Task: estimate the EAM (force field) result for Ti2TaMoAl12 (space group P4/mmm) (+4.5% shear, axes [110] and [001]) (remark: doubtful: it relaxed to a cell whose proportions differ from the given one's by over 8%).
Answer: energy relative to the unstrained structure 3.196 meV per atom and τ_shear 1.346 GPa